Task: estimate the GGA-PBEsol result for tetragonal Sr₂Cu₂MgO₂Se₂ in I4/mmm, #139.
Answer: hole effective mass mh* harmonically averaged over directions 0.502 m_e

Q: What does r²SCAN give for orthorhombic GePb₅C₅Sn in Pmm2, #25?
A: The N(E) within ~0.4 eV of EF is 0.157 states/eV per atom.

Task: estimate the PET-OMat-S (machine-learned potential) result for orthorhombic MoRu₃ in Pmm2, #25 (+2% uniaxial strain along [010]).
Answer: E(ε) − E(0) 6.807 meV per atom and uniaxial stress (tension positive) 7.650 GPa

Q: What does r²SCAN give for rhombohedral Nb₂V₃Mo in R3̄m, #166 (-3% biaxial strain in the (0001) plane, other dimensions held) (remark: doubtful: the average over energy may be far from the value at the Fermi level itself, and can even change the other way)?
A: The N(E) within ~0.2 eV of EF is 0.652 states/eV per atom.

Q: What does MACE-MPA-0 (machine-learned potential) give for rhombohedral InGa₆N₇ in R3m, #160?
A: The bulk elastic modulus is 148 GPa.

Q: What does rVV10 give for triclinic C₁₉H₁₅NO₆S₄ in P1̄, #2 (at 0.5 GPa)?
A: The calculated smallest valence-to-conduction band gap at the same k-point is 0.753 eV.

Q: What does LDA give for trigonal ordered Cd₀.₃₇₅Zn₀.₆₂₅S₀.₅Se₀.₅ in P3m1, #156 (remark: doubtful: it includes the strain energy of another functional's geometry)?
A: The E_f is -0.66 eV per atom.

Q: What does rVV10 give for triclinic C₁₀H₆Se₂ in P1̄, #2?
A: The average electron effective mass is 1.33 m_e.

Task: estimate the LAK result for tetragonal Ba₂HfTaO₆ in P4/mmm, #123 (+1% biaxial strain in the (110) plane).
Answer: N(E) within ~0.2 eV of EF 0.256 states/eV per atom

Q: What does MVS give for tetragonal TiFe₄Al₈ in I4/mmm, #139 (at 5 GPa) (remark: doubtful)?
A: The N(E) within ~0.4 eV of EF is 0.487 states/eV per atom, the spin polarization ratio near the Fermi energy is -30.61 % and the maximum site-projected spin moment is 2.131 μB.

Task: estimate the HSE06+D3 result for ZrS3 in Cmcm.
Answer: maximum first-shell Zr–neighbour separation r_max 2.713 Å

Task: estimate the HSE result for trigonal Hf₃V₂Se₉Te in P3m1, #156.
Answer: N(E) within ~0.4 eV of EF 0.133 states/eV per atom, spin polarization ratio near the Fermi energy 43.75 % and maximum site-projected spin moment 1.809 μB

Task: estimate the LDA result for Mg3CdHgSeTe4 in Cm (remark: doubtful: it includes the strain energy of another functional's geometry).
Answer: E_f -0.64 eV per atom

Task: estimate the LDA result for NpFe2Si2 in I4/mmm.
Answer: net spin moment 0.00 μ_B/atom

Task: estimate the r2SCAN+rVV10 result for monoclinic Ca₂Pd₂TeSeO₁₂ in C2, #5 (remark: doubtful).
Answer: hole effective mass mh* harmonically averaged over directions 4.745 m_e

Q: What does r²SCAN give for tetragonal Sc₃RhCo₂ in I4/mmm, #139 (at 3 GPa)?
A: The cell volume per atom is 15.6 Å³ per atom.

Q: What does HSE give for BaCu2O2 in I41/amd (+3% uniaxial strain along [001])?
A: The calculated smallest valence-to-conduction band gap at the same k-point is 2.999 eV, the E(ε) − E(0) is 4.052 meV per atom and the uniaxial stress (tension positive) is 2.133 GPa.

Q: What does AM05 give for Hf2AlN in R3m (on the lattice of Hf2InN)?
A: The calculated band gap is 0.00 eV.

Task: estimate the GGA-PBEsol result for hexagonal ordered Si₀.₅Ge₀.₅ in P6̄m2, #187 (-0.75% biaxial strain in the (10-10) plane) (remark: doubtful: the gap is so narrow that the bands may be inverted).
Answer: average electron effective mass 0.31 m_e

Q: What does GGA-PBEsol give for cubic Ba₂Au₆In in Fm3̄m, #225?
A: The E_f is -0.50 eV per atom.

Q: What does r²SCAN give for In5Al3P4Sb4 in R3m?
A: The E_f is -0.30 eV per atom.

Q: What does rVV10 give for Cu3Al2GaSe6 in C2 (remark: without LO-TO splitting)?
A: The highest optical phonon frequency at Γ is 341 cm^-1.

Q: What does GGA-PBEsol give for rhombohedral Ag₃GeF₇ in R3m, #160 (+3% uniaxial strain along [11-20])?
A: The cell volume per atom is 13.0 Å³ per atom.

Task: estimate the r²SCAN result for orthorhombic Mn₅Pt in Cmmm, #65.
Answer: transverse sound velocity vt of the polycrystalline aggregate 2.684 km s⁻¹ and Debye temperature from elastic wave velocities 362.2 K